Calculated properties

LiAsTeO6 (P-31c), face: (0 0 1) by a learned potential, on slabs that it relaxed and DFT didn't -> ⟨γ⟩_Wulff (MLIP-relaxed slabs, not DFT-relaxed) 0.72 J/m², relative area of the predominant {hkl} family on the equilibrium crystal shape (ECS), from MLIP-optimized slabs without DFT reoptimization 47 %, flatness of the equilibrium crystal shape from slabs relaxed with a machine-learning potential rather than DFT 2.97, Wulff shape elongation (MLIP-relaxed slabs, no DFT relaxation) 1, sphericity Ψ of the Wulff construction from slabs optimized with a machine-learned interatomic potential and not with DFT 0.78, area fraction of {001} facets in the Wulff shape (MLIP-relaxed slabs, no DFT relaxation) 47 %
MgN3SrTa (Cmcm) by a learned potential, on slabs that it relaxed and DFT didn't -> ⟨γ⟩_Wulff (MLIP-relaxed slabs, not DFT-relaxed) 1.20 J/m², relative area of the predominant {hkl} family on the equilibrium crystal shape (ECS), from MLIP-optimized slabs without DFT reoptimization 42 %, flatness of the equilibrium crystal shape from slabs relaxed with a machine-learning potential rather than DFT 1.43, Wulff shape elongation (MLIP-relaxed slabs, no DFT relaxation) 1.22, sphericity Ψ of the Wulff construction from slabs optimized with a machine-learned interatomic potential and not with DFT 0.83
wurtzite SeZn by a learned potential, on slabs that it relaxed and DFT didn't -> ⟨γ⟩_Wulff (MLIP-relaxed slabs, not DFT-relaxed) 0.59 J/m², relative area of the predominant {hkl} family on the equilibrium crystal shape (ECS), from MLIP-optimized slabs without DFT reoptimization 29 %, flatness of the equilibrium crystal shape from slabs relaxed with a machine-learning potential rather than DFT 1, Wulff shape elongation (MLIP-relaxed slabs, no DFT relaxation) 1.63, sphericity Ψ of the Wulff construction from slabs optimized with a machine-learned interatomic potential and not with DFT 0.92
Fe5LiO8 (P4332) by a learned potential, on slabs that it relaxed and DFT didn't -> ⟨γ⟩_Wulff (MLIP-relaxed slabs, not DFT-relaxed) 1.57 J/m², relative area of the predominant {hkl} family on the equilibrium crystal shape (ECS), from MLIP-optimized slabs without DFT reoptimization 41 %, flatness of the equilibrium crystal shape from slabs relaxed with a machine-learning potential rather than DFT 1, Wulff shape elongation (MLIP-relaxed slabs, no DFT relaxation) 1, sphericity Ψ of the Wulff construction from slabs optimized with a machine-learned interatomic potential and not with DFT 0.96
NaNi3O6 (C2/m) by a learned potential, on slabs that it relaxed and DFT didn't -> ⟨γ⟩_Wulff (MLIP-relaxed slabs, not DFT-relaxed) 0.85 J/m², relative area of the predominant {hkl} family on the equilibrium crystal shape (ECS), from MLIP-optimized slabs without DFT reoptimization 38 %, flatness of the equilibrium crystal shape from slabs relaxed with a machine-learning potential rather than DFT 1.91, Wulff shape elongation (MLIP-relaxed slabs, no DFT relaxation) 1.02, sphericity Ψ of the Wulff construction from slabs optimized with a machine-learned interatomic potential and not with DFT 0.83
Ge7Ir3 (Im-3m) by a learned potential, on slabs that it relaxed and DFT didn't -> ⟨γ⟩_Wulff (MLIP-relaxed slabs, not DFT-relaxed) 1.39 J/m², relative area of the predominant {hkl} family on the equilibrium crystal shape (ECS), from MLIP-optimized slabs without DFT reoptimization 90 %, flatness of the equilibrium crystal shape from slabs relaxed with a machine-learning potential rather than DFT 1, Wulff shape elongation (MLIP-relaxed slabs, no DFT relaxation) 1, sphericity Ψ of the Wulff construction from slabs optimized with a machine-learned interatomic potential and not with DFT 0.96
SrLa3Sb2 (P4/nmm) by a learned potential, on slabs that it relaxed and DFT didn't -> ⟨γ⟩_Wulff (MLIP-relaxed slabs, not DFT-relaxed) 0.72 J/m², relative area of the predominant {hkl} family on the equilibrium crystal shape (ECS), from MLIP-optimized slabs without DFT reoptimization 39 %, flatness of the equilibrium crystal shape from slabs relaxed with a machine-learning potential rather than DFT 1.5, Wulff shape elongation (MLIP-relaxed slabs, no DFT relaxation) 1, sphericity Ψ of the Wulff construction from slabs optimized with a machine-learned interatomic potential and not with DFT 0.88
PtSiS (P213) by a learned potential, on slabs that it relaxed and DFT didn't -> ⟨γ⟩_Wulff (MLIP-relaxed slabs, not DFT-relaxed) 1.76 J/m², relative area of the predominant {hkl} family on the equilibrium crystal shape (ECS), from MLIP-optimized slabs without DFT reoptimization 44 %, flatness of the equilibrium crystal shape from slabs relaxed with a machine-learning potential rather than DFT 1, Wulff shape elongation (MLIP-relaxed slabs, no DFT relaxation) 1, sphericity Ψ of the Wulff construction from slabs optimized with a machine-learned interatomic potential and not with DFT 0.95
BNaO5SiZn (I4) by a learned potential, on slabs that it relaxed and DFT didn't -> ⟨γ⟩_Wulff (MLIP-relaxed slabs, not DFT-relaxed) 0.60 J/m², relative area of the predominant {hkl} family on the equilibrium crystal shape (ECS), from MLIP-optimized slabs without DFT reoptimization 76 %, flatness of the equilibrium crystal shape from slabs relaxed with a machine-learning potential rather than DFT 1, Wulff shape elongation (MLIP-relaxed slabs, no DFT relaxation) 2.29, sphericity Ψ of the Wulff construction from slabs optimized with a machine-learned interatomic potential and not with DFT 0.80
monoclinic Ba2O4Ti by a learned potential, on slabs that it relaxed and DFT didn't -> ⟨γ⟩_Wulff (MLIP-relaxed slabs, not DFT-relaxed) 0.82 J/m², relative area of the predominant {hkl} family on the equilibrium crystal shape (ECS), from MLIP-optimized slabs without DFT reoptimization 18 %, flatness of the equilibrium crystal shape from slabs relaxed with a machine-learning potential rather than DFT 1.01, Wulff shape elongation (MLIP-relaxed slabs, no DFT relaxation) 1.04, sphericity Ψ of the Wulff construction from slabs optimized with a machine-learned interatomic potential and not with DFT 0.96
CsTi2Nb4Sb6 (C2/m) by a learned potential, on slabs that it relaxed and DFT didn't -> ⟨γ⟩_Wulff (MLIP-relaxed slabs, not DFT-relaxed) 0.54 J/m², relative area of the predominant {hkl} family on the equilibrium crystal shape (ECS), from MLIP-optimized slabs without DFT reoptimization 63 %, flatness of the equilibrium crystal shape from slabs relaxed with a machine-learning potential rather than DFT 3.77, Wulff shape elongation (MLIP-relaxed slabs, no DFT relaxation) 1.03, sphericity Ψ of the Wulff construction from slabs optimized with a machine-learned interatomic potential and not with DFT 0.70
InMg3NaTe5 (P213) by a learned potential, on slabs that it relaxed and DFT didn't -> ⟨γ⟩_Wulff (MLIP-relaxed slabs, not DFT-relaxed) 0.37 J/m², relative area of the predominant {hkl} family on the equilibrium crystal shape (ECS), from MLIP-optimized slabs without DFT reoptimization 100 %, flatness of the equilibrium crystal shape from slabs relaxed with a machine-learning potential rather than DFT 1, Wulff shape elongation (MLIP-relaxed slabs, no DFT relaxation) 1, sphericity Ψ of the Wulff construction from slabs optimized with a machine-learned interatomic potential and not with DFT 0.90
N16Nb13 (Pm-3n) by a learned potential, on slabs that it relaxed and DFT didn't -> ⟨γ⟩_Wulff (MLIP-relaxed slabs, not DFT-relaxed) 1.88 J/m², relative area of the predominant {hkl} family on the equilibrium crystal shape (ECS), from MLIP-optimized slabs without DFT reoptimization 81 %, flatness of the equilibrium crystal shape from slabs relaxed with a machine-learning potential rather than DFT 1, Wulff shape elongation (MLIP-relaxed slabs, no DFT relaxation) 1, sphericity Ψ of the Wulff construction from slabs optimized with a machine-learned interatomic potential and not with DFT 0.85
CsIn2Te4 (C2/m) by a learned potential, on slabs that it relaxed and DFT didn't -> ⟨γ⟩_Wulff (MLIP-relaxed slabs, not DFT-relaxed) 0.22 J/m², relative area of the predominant {hkl} family on the equilibrium crystal shape (ECS), from MLIP-optimized slabs without DFT reoptimization 36 %, flatness of the equilibrium crystal shape from slabs relaxed with a machine-learning potential rather than DFT 1.85, Wulff shape elongation (MLIP-relaxed slabs, no DFT relaxation) 1.07, sphericity Ψ of the Wulff construction from slabs optimized with a machine-learned interatomic potential and not with DFT 0.86
Pd11S2 (P-4m2) by a learned potential, on slabs that it relaxed and DFT didn't -> ⟨γ⟩_Wulff (MLIP-relaxed slabs, not DFT-relaxed) 1.27 J/m², relative area of the predominant {hkl} family on the equilibrium crystal shape (ECS), from MLIP-optimized slabs without DFT reoptimization 36 %, flatness of the equilibrium crystal shape from slabs relaxed with a machine-learning potential rather than DFT 1.66, Wulff shape elongation (MLIP-relaxed slabs, no DFT relaxation) 1, sphericity Ψ of the Wulff construction from slabs optimized with a machine-learned interatomic potential and not with DFT 0.91
CSi3Ti5 (P63/mcm), face: (0 0 1) by a learned potential, on slabs that it relaxed and DFT didn't -> ⟨γ⟩_Wulff (MLIP-relaxed slabs, not DFT-relaxed) 2.49 J/m², relative area of the predominant {hkl} family on the equilibrium crystal shape (ECS), from MLIP-optimized slabs without DFT reoptimization 34 %, flatness of the equilibrium crystal shape from slabs relaxed with a machine-learning potential rather than DFT 1.02, Wulff shape elongation (MLIP-relaxed slabs, no DFT relaxation) 1, sphericity Ψ of the Wulff construction from slabs optimized with a machine-learned interatomic potential and not with DFT 0.97, area fraction of {001} facets in the Wulff shape (MLIP-relaxed slabs, no DFT relaxation) 2 %
Cu9RbSn4 (R-3m) by a learned potential, on slabs that it relaxed and DFT didn't -> ⟨γ⟩_Wulff (MLIP-relaxed slabs, not DFT-relaxed) 0.70 J/m², relative area of the predominant {hkl} family on the equilibrium crystal shape (ECS), from MLIP-optimized slabs without DFT reoptimization 42 %, flatness of the equilibrium crystal shape from slabs relaxed with a machine-learning potential rather than DFT 1.73, Wulff shape elongation (MLIP-relaxed slabs, no DFT relaxation) 1, sphericity Ψ of the Wulff construction from slabs optimized with a machine-learned interatomic potential and not with DFT 0.87
B6O12W (R-3) by a learned potential, on slabs that it relaxed and DFT didn't -> ⟨γ⟩_Wulff (MLIP-relaxed slabs, not DFT-relaxed) 0.55 J/m², relative area of the predominant {hkl} family on the equilibrium crystal shape (ECS), from MLIP-optimized slabs without DFT reoptimization 59 %, flatness of the equilibrium crystal shape from slabs relaxed with a machine-learning potential rather than DFT 1.24, Wulff shape elongation (MLIP-relaxed slabs, no DFT relaxation) 1, sphericity Ψ of the Wulff construction from slabs optimized with a machine-learned interatomic potential and not with DFT 0.90
siliceous ferrierite (SiO2) (Immm) by a learned potential, on slabs that it relaxed and DFT didn't -> ⟨γ⟩_Wulff (MLIP-relaxed slabs, not DFT-relaxed) 1.54 J/m², relative area of the predominant {hkl} family on the equilibrium crystal shape (ECS), from MLIP-optimized slabs without DFT reoptimization 44 %, flatness of the equilibrium crystal shape from slabs relaxed with a machine-learning potential rather than DFT 1.67, Wulff shape elongation (MLIP-relaxed slabs, no DFT relaxation) 1.01, sphericity Ψ of the Wulff construction from slabs optimized with a machine-learned interatomic potential and not with DFT 0.85
K2Pt2Zn3C6 (P-3m1) by a learned potential, on slabs that it relaxed and DFT didn't -> ⟨γ⟩_Wulff (MLIP-relaxed slabs, not DFT-relaxed) 0.62 J/m², relative area of the predominant {hkl} family on the equilibrium crystal shape (ECS), from MLIP-optimized slabs without DFT reoptimization 71 %, flatness of the equilibrium crystal shape from slabs relaxed with a machine-learning potential rather than DFT 4.79, Wulff shape elongation (MLIP-relaxed slabs, no DFT relaxation) 1, sphericity Ψ of the Wulff construction from slabs optimized with a machine-learned interatomic potential and not with DFT 0.64
BCY (Cmcm) by a learned potential, on slabs that it relaxed and DFT didn't -> ⟨γ⟩_Wulff (MLIP-relaxed slabs, not DFT-relaxed) 1.22 J/m², relative area of the predominant {hkl} family on the equilibrium crystal shape (ECS), from MLIP-optimized slabs without DFT reoptimization 85 %, flatness of the equilibrium crystal shape from slabs relaxed with a machine-learning potential rather than DFT 1.08, Wulff shape elongation (MLIP-relaxed slabs, no DFT relaxation) 1.63, sphericity Ψ of the Wulff construction from slabs optimized with a machine-learned interatomic potential and not with DFT 0.83
AlO(OH) (Pnma) by a learned potential, on slabs that it relaxed and DFT didn't -> ⟨γ⟩_Wulff (MLIP-relaxed slabs, not DFT-relaxed) 0.90 J/m², relative area of the predominant {hkl} family on the equilibrium crystal shape (ECS), from MLIP-optimized slabs without DFT reoptimization 71 %, flatness of the equilibrium crystal shape from slabs relaxed with a machine-learning potential rather than DFT 1.01, Wulff shape elongation (MLIP-relaxed slabs, no DFT relaxation) 2.26, sphericity Ψ of the Wulff construction from slabs optimized with a machine-learned interatomic potential and not with DFT 0.82
GdO6ScW (P321) by a learned potential, on slabs that it relaxed and DFT didn't -> ⟨γ⟩_Wulff (MLIP-relaxed slabs, not DFT-relaxed) 1.21 J/m², relative area of the predominant {hkl} family on the equilibrium crystal shape (ECS), from MLIP-optimized slabs without DFT reoptimization 53 %, flatness of the equilibrium crystal shape from slabs relaxed with a machine-learning potential rather than DFT 1.03, Wulff shape elongation (MLIP-relaxed slabs, no DFT relaxation) 1, sphericity Ψ of the Wulff construction from slabs optimized with a machine-learned interatomic potential and not with DFT 0.95
As3LiSi3 (P63/m) by a learned potential, on slabs that it relaxed and DFT didn't -> ⟨γ⟩_Wulff (MLIP-relaxed slabs, not DFT-relaxed) 0.47 J/m², relative area of the predominant {hkl} family on the equilibrium crystal shape (ECS), from MLIP-optimized slabs without DFT reoptimization 80 %, flatness of the equilibrium crystal shape from slabs relaxed with a machine-learning potential rather than DFT 1, Wulff shape elongation (MLIP-relaxed slabs, no DFT relaxation) 2.92, sphericity Ψ of the Wulff construction from slabs optimized with a machine-learned interatomic potential and not with DFT 0.80